Calculations on holes in Al4CoPr [Pmma] with HSE yield a Seebeck coefficient at 900 K and a carrier concentration of 1e+18 cm⁻³ of -9 uV/K, a Seebeck coefficient at 900 K and a carrier concentration of 1e+19 cm⁻³ of -8 uV/K, a Seebeck coefficient at 900 K and a carrier concentration of 1e+20 cm⁻³ of -5 uV/K and a Seebeck coefficient at 900 K and a carrier concentration of 1e+21 cm⁻³ of 30 uV/K.
Calculations on conduction-band electrons in LBO (lithium triborate) [Pna21] with HSE06 with spin–orbit coupling yield a Seebeck coefficient at 900 K and a carrier concentration of 1e+18 cm⁻³ of -768 uV/K, a Seebeck coefficient at 900 K and a carrier concentration of 1e+19 cm⁻³ of -570 uV/K, a Seebeck coefficient at 900 K and a carrier concentration of 1e+20 cm⁻³ of -373 uV/K and a Seebeck coefficient at 900 K and a carrier concentration of 1e+21 cm⁻³ of -182 uV/K.
Calculations on holes in TaGa2SbO8 [Cmmm] with HSE06 with spin–orbit coupling yield a Seebeck coefficient at 900 K and a carrier concentration of 1e+18 cm⁻³ of 712 uV/K, a Seebeck coefficient at 900 K and a carrier concentration of 1e+19 cm⁻³ of 514 uV/K, a Seebeck coefficient at 900 K and a carrier concentration of 1e+20 cm⁻³ of 320 uV/K and a Seebeck coefficient at 900 K and a carrier concentration of 1e+21 cm⁻³ of 154 uV/K.
With HSE06 with spin–orbit coupling, we obtain for conduction-band electrons in WSrN3 [P1] a Seebeck coefficient at 900 K and a carrier concentration of 1e+18 cm⁻³ of -714 uV/K, a Seebeck coefficient at 900 K and a carrier concentration of 1e+19 cm⁻³ of -516 uV/K, a Seebeck coefficient at 900 K and a carrier concentration of 1e+20 cm⁻³ of -319 uV/K and a Seebeck coefficient at 900 K and a carrier concentration of 1e+21 cm⁻³ of -126 uV/K.
With r²SCAN with spin–orbit coupling, we obtain for holes in AgMoO3F [P21/m] a Seebeck coefficient at 900 K and a carrier concentration of 1e+18 cm⁻³ of 863 uV/K, a Seebeck coefficient at 900 K and a carrier concentration of 1e+19 cm⁻³ of 665 uV/K, a Seebeck coefficient at 900 K and a carrier concentration of 1e+20 cm⁻³ of 466 uV/K and a Seebeck coefficient at 900 K and a carrier concentration of 1e+21 cm⁻³ of 268 uV/K.
Calculations on conduction-band electrons in ErLiO2 [P21/c] with r²SCAN with spin–orbit coupling yield a Seebeck coefficient at 900 K and a carrier concentration of 1e+18 cm⁻³ of -539 uV/K, a Seebeck coefficient at 900 K and a carrier concentration of 1e+19 cm⁻³ of -342 uV/K and a Seebeck coefficient at 900 K and a carrier concentration of 1e+20 cm⁻³ of -160 uV/K.
Calculations on conduction-band electrons in Sn3TeS8 [R-3m] with HSE06 with spin–orbit coupling yield a Seebeck coefficient at 900 K and a carrier concentration of 1e+18 cm⁻³ of -476 uV/K, a Seebeck coefficient at 900 K and a carrier concentration of 1e+19 cm⁻³ of -392 uV/K, a Seebeck coefficient at 900 K and a carrier concentration of 1e+20 cm⁻³ of -205 uV/K and a Seebeck coefficient at 900 K and a carrier concentration of 1e+21 cm⁻³ of -77 uV/K.
Calculations on conduction-band electrons in BaHfB2O6 [R-3c] with HSE06 with spin–orbit coupling yield a Seebeck coefficient at 900 K and a carrier concentration of 1e+18 cm⁻³ of -670 uV/K, a Seebeck coefficient at 900 K and a carrier concentration of 1e+19 cm⁻³ of -472 uV/K, a Seebeck coefficient at 900 K and a carrier concentration of 1e+20 cm⁻³ of -278 uV/K and a Seebeck coefficient at 900 K and a carrier concentration of 1e+21 cm⁻³ of -114 uV/K.
With r²SCAN with spin–orbit coupling, we obtain for conduction-band electrons in silver tetrathiophosphate [Pmn21] a Seebeck coefficient at 900 K and a carrier concentration of 1e+18 cm⁻³ of -467 uV/K, a Seebeck coefficient at 900 K and a carrier concentration of 1e+19 cm⁻³ of -273 uV/K and a Seebeck coefficient at 900 K and a carrier concentration of 1e+20 cm⁻³ of -116 uV/K.
Calculations on electrons in GeP2S6 [R3] with r²SCAN with spin–orbit coupling (remark: The undoped crystal's own electrons and holes change the coefficient by 10 μV/K or more up to 10¹⁸ per cm³ at 900 K, and the second set's often at heavier doping and lower temperature too. Those values hang on the gap, and on giving electrons and holes the same relaxation time. r2SCAN usually makes a gap too narrow. HSE06 gives these bands a gap of 1.79 eV) yield a Seebeck coefficient at 900 K and a carrier concentration of 1e+18 cm⁻³ of -606 uV/K, a Seebeck coefficient at 900 K and a carrier concentration of 1e+19 cm⁻³ of -520 uV/K, a Seebeck coefficient at 900 K and a carrier concentration of 1e+20 cm⁻³ of -328 uV/K and a Seebeck coefficient at 900 K and a carrier concentration of 1e+21 cm⁻³ of -145 uV/K.
With r²SCAN with spin–orbit coupling, we obtain for electrons in ZnIn2SnSb4 [I-42m] (remark: The undoped crystal's own electrons and holes change the coefficient by 10 μV/K or more up to 10¹⁹ per cm³ at 600 K and up to 10¹⁹ at 900 K, and the second set's often at heavier doping and lower temperature too. Those values hang on the gap, and on giving electrons and holes the same relaxation time. r2SCAN usually makes a gap too narrow. HSE06 gives these bands a gap of 0.22 eV) a Seebeck coefficient at 900 K and a carrier concentration of 1e+18 cm⁻³ of -96 uV/K, a Seebeck coefficient at 900 K and a carrier concentration of 1e+19 cm⁻³ of -148 uV/K and a Seebeck coefficient at 900 K and a carrier concentration of 1e+20 cm⁻³ of -153 uV/K.
With HSE06 with spin–orbit coupling, we obtain for holes in K3Ag3As2 [R-3m] a Seebeck coefficient at 900 K and a carrier concentration of 1e+18 cm⁻³ of 718 uV/K, a Seebeck coefficient at 900 K and a carrier concentration of 1e+19 cm⁻³ of 521 uV/K, a Seebeck coefficient at 900 K and a carrier concentration of 1e+20 cm⁻³ of 332 uV/K and a Seebeck coefficient at 900 K and a carrier concentration of 1e+21 cm⁻³ of 174 uV/K.
Calculations on holes in SrAl2Si2 [P-3m1] with HSE06 with spin–orbit coupling yield a Seebeck coefficient at 900 K and a carrier concentration of 1e+18 cm⁻³ of -66 uV/K, a Seebeck coefficient at 900 K and a carrier concentration of 1e+19 cm⁻³ of -61 uV/K, a Seebeck coefficient at 900 K and a carrier concentration of 1e+20 cm⁻³ of -11 uV/K and a Seebeck coefficient at 900 K and a carrier concentration of 1e+21 cm⁻³ of 80 uV/K.
With HSE06 with spin–orbit coupling, we obtain for holes in orthorhombic germanium(IV) sulfide (remark: The holes are so heavy that they may hop rather than move in bands, which the calculation assumes) a Seebeck coefficient at 900 K and a carrier concentration of 1e+18 cm⁻³ of 852 uV/K, a Seebeck coefficient at 900 K and a carrier concentration of 1e+19 cm⁻³ of 653 uV/K, a Seebeck coefficient at 900 K and a carrier concentration of 1e+20 cm⁻³ of 455 uV/K and a Seebeck coefficient at 900 K and a carrier concentration of 1e+21 cm⁻³ of 256 uV/K.
With r²SCAN with spin–orbit coupling, we obtain for conduction-band electrons in zinc selenite [Pnma] a Seebeck coefficient at 900 K and a carrier concentration of 1e+18 cm⁻³ of -745 uV/K, a Seebeck coefficient at 900 K and a carrier concentration of 1e+19 cm⁻³ of -547 uV/K, a Seebeck coefficient at 900 K and a carrier concentration of 1e+20 cm⁻³ of -350 uV/K and a Seebeck coefficient at 900 K and a carrier concentration of 1e+21 cm⁻³ of -166 uV/K.
Calculations on holes in BaZnCO3F2 [P63/m] with HSE06 with spin–orbit coupling (remark: The holes are so heavy that they may hop rather than move in bands, which the calculation assumes) yield a Seebeck coefficient at 900 K and a carrier concentration of 1e+18 cm⁻³ of 859 uV/K, a Seebeck coefficient at 900 K and a carrier concentration of 1e+19 cm⁻³ of 661 uV/K, a Seebeck coefficient at 900 K and a carrier concentration of 1e+20 cm⁻³ of 463 uV/K and a Seebeck coefficient at 900 K and a carrier concentration of 1e+21 cm⁻³ of 261 uV/K.
Calculations on conduction-band electrons in double perovskite HoBa2SbO6 with HSE yield a Seebeck coefficient at 900 K and a carrier concentration of 1e+18 cm⁻³ of -520 uV/K, a Seebeck coefficient at 900 K and a carrier concentration of 1e+19 cm⁻³ of -325 uV/K and a Seebeck coefficient at 900 K and a carrier concentration of 1e+20 cm⁻³ of -156 uV/K.
With HSE06 with spin–orbit coupling, we obtain for electrons in Ti2TlC [P63/mmc] a Seebeck coefficient at 900 K and a carrier concentration of 1e+18 cm⁻³ of 24 uV/K, a Seebeck coefficient at 900 K and a carrier concentration of 1e+19 cm⁻³ of 24 uV/K, a Seebeck coefficient at 900 K and a carrier concentration of 1e+20 cm⁻³ of 24 uV/K and a Seebeck coefficient at 900 K and a carrier concentration of 1e+21 cm⁻³ of 23 uV/K.
Calculations on conduction-band electrons in InZn2PN4 [Pmn21] with HSE06 with spin–orbit coupling yield a Seebeck coefficient at 900 K and a carrier concentration of 1e+18 cm⁻³ of -479 uV/K, a Seebeck coefficient at 900 K and a carrier concentration of 1e+19 cm⁻³ of -284 uV/K and a Seebeck coefficient at 900 K and a carrier concentration of 1e+20 cm⁻³ of -116 uV/K.
With r²SCAN with spin–orbit coupling, we obtain for conduction-band electrons in alpha-lead monoxide a Seebeck coefficient at 900 K and a carrier concentration of 1e+18 cm⁻³ of -564 uV/K, a Seebeck coefficient at 900 K and a carrier concentration of 1e+19 cm⁻³ of -367 uV/K and a Seebeck coefficient at 900 K and a carrier concentration of 1e+20 cm⁻³ of -181 uV/K.
Calculations on holes in 3R-silver indium oxide with HSE06 with spin–orbit coupling yield a Seebeck coefficient at 900 K and a carrier concentration of 1e+18 cm⁻³ of 821 uV/K, a Seebeck coefficient at 900 K and a carrier concentration of 1e+19 cm⁻³ of 623 uV/K, a Seebeck coefficient at 900 K and a carrier concentration of 1e+20 cm⁻³ of 425 uV/K and a Seebeck coefficient at 900 K and a carrier concentration of 1e+21 cm⁻³ of 225 uV/K.
Calculations on holes in Ba8SrB6N12 [Pm-3m] with HSE06 with spin–orbit coupling yield a Seebeck coefficient at 900 K and a carrier concentration of 1e+18 cm⁻³ of 784 uV/K, a Seebeck coefficient at 900 K and a carrier concentration of 1e+19 cm⁻³ of 585 uV/K, a Seebeck coefficient at 900 K and a carrier concentration of 1e+20 cm⁻³ of 388 uV/K and a Seebeck coefficient at 900 K and a carrier concentration of 1e+21 cm⁻³ of 196 uV/K.
With HSE06 with spin–orbit coupling, we obtain for holes in ZnCdTe2 [P3m1] a Seebeck coefficient at 900 K and a carrier concentration of 1e+18 cm⁻³ of 584 uV/K, a Seebeck coefficient at 900 K and a carrier concentration of 1e+19 cm⁻³ of 389 uV/K, a Seebeck coefficient at 900 K and a carrier concentration of 1e+20 cm⁻³ of 214 uV/K and a Seebeck coefficient at 900 K and a carrier concentration of 1e+21 cm⁻³ of 79 uV/K.
Calculations on holes in AIS [R-3m] with r²SCAN with spin–orbit coupling (remark: The undoped crystal's own electrons and holes change the coefficient by 10 μV/K or more up to 10¹⁹ per cm³ at 600 K and up to 10²⁰ at 900 K, and the second set's often at heavier doping and lower temperature too. Those values, of which some even have their sign reversed, hang on the gap, and on giving electrons and holes the same relaxation time. r2SCAN usually makes a gap too narrow. HSE06 gives these bands a gap of 0.90 eV) yield a Seebeck coefficient at 900 K and a carrier concentration of 1e+18 cm⁻³ of -2 uV/K, a Seebeck coefficient at 900 K and a carrier concentration of 1e+19 cm⁻³ of 53 uV/K, a Seebeck coefficient at 900 K and a carrier concentration of 1e+20 cm⁻³ of 314 uV/K and a Seebeck coefficient at 900 K and a carrier concentration of 1e+21 cm⁻³ of 204 uV/K.
Calculations on holes in SbO5As [P212121] with r²SCAN with spin–orbit coupling (remark: The holes are so heavy that they may hop rather than move in bands, which the calculation assumes) yield a Seebeck coefficient at 900 K and a carrier concentration of 1e+18 cm⁻³ of 808 uV/K, a Seebeck coefficient at 900 K and a carrier concentration of 1e+19 cm⁻³ of 610 uV/K, a Seebeck coefficient at 900 K and a carrier concentration of 1e+20 cm⁻³ of 411 uV/K and a Seebeck coefficient at 900 K and a carrier concentration of 1e+21 cm⁻³ of 208 uV/K.
With r²SCAN with spin–orbit coupling, we obtain for holes in Y2OS2 [P21/c] a Seebeck coefficient at 900 K and a carrier concentration of 1e+18 cm⁻³ of 735 uV/K, a Seebeck coefficient at 900 K and a carrier concentration of 1e+19 cm⁻³ of 537 uV/K, a Seebeck coefficient at 900 K and a carrier concentration of 1e+20 cm⁻³ of 342 uV/K and a Seebeck coefficient at 900 K and a carrier concentration of 1e+21 cm⁻³ of 166 uV/K.
With HSE06 with spin–orbit coupling, we obtain for conduction-band electrons in calcium fluoride [Fm-3m] a Seebeck coefficient at 900 K and a carrier concentration of 1e+18 cm⁻³ of -560 uV/K, a Seebeck coefficient at 900 K and a carrier concentration of 1e+19 cm⁻³ of -363 uV/K and a Seebeck coefficient at 900 K and a carrier concentration of 1e+20 cm⁻³ of -177 uV/K.
With HSE06 with spin–orbit coupling, we obtain for holes in tetragonal TlInTe2 [I4/mcm] a Seebeck coefficient at 900 K and a carrier concentration of 1e+18 cm⁻³ of 358 uV/K, a Seebeck coefficient at 900 K and a carrier concentration of 1e+19 cm⁻³ of 345 uV/K, a Seebeck coefficient at 900 K and a carrier concentration of 1e+20 cm⁻³ of 167 uV/K and a Seebeck coefficient at 900 K and a carrier concentration of 1e+21 cm⁻³ of 73 uV/K.
Calculations on holes in orthorhombic yttrium trifluoride with r²SCAN with spin–orbit coupling (remark: The holes are so heavy that they may hop rather than move in bands, which the calculation assumes) yield a Seebeck coefficient at 900 K and a carrier concentration of 1e+18 cm⁻³ of 921 uV/K, a Seebeck coefficient at 900 K and a carrier concentration of 1e+19 cm⁻³ of 722 uV/K, a Seebeck coefficient at 900 K and a carrier concentration of 1e+20 cm⁻³ of 524 uV/K and a Seebeck coefficient at 900 K and a carrier concentration of 1e+21 cm⁻³ of 326 uV/K.
Calculations on conduction-band electrons in SbP3O9 [Cc] with HSE06 with spin–orbit coupling yield a Seebeck coefficient at 900 K and a carrier concentration of 1e+18 cm⁻³ of -719 uV/K, a Seebeck coefficient at 900 K and a carrier concentration of 1e+19 cm⁻³ of -521 uV/K, a Seebeck coefficient at 900 K and a carrier concentration of 1e+20 cm⁻³ of -323 uV/K and a Seebeck coefficient at 900 K and a carrier concentration of 1e+21 cm⁻³ of -125 uV/K.
Calculations on conduction-band electrons in silicon dioxide [C2221] with r²SCAN with spin–orbit coupling yield a Seebeck coefficient at 900 K and a carrier concentration of 1e+18 cm⁻³ of -560 uV/K, a Seebeck coefficient at 900 K and a carrier concentration of 1e+19 cm⁻³ of -363 uV/K and a Seebeck coefficient at 900 K and a carrier concentration of 1e+20 cm⁻³ of -177 uV/K.
Calculations on conduction-band electrons in TaAlCa2O6 [P21/c] with r²SCAN with spin–orbit coupling yield a Seebeck coefficient at 900 K and a carrier concentration of 1e+18 cm⁻³ of -774 uV/K, a Seebeck coefficient at 900 K and a carrier concentration of 1e+19 cm⁻³ of -576 uV/K, a Seebeck coefficient at 900 K and a carrier concentration of 1e+20 cm⁻³ of -379 uV/K and a Seebeck coefficient at 900 K and a carrier concentration of 1e+21 cm⁻³ of -192 uV/K.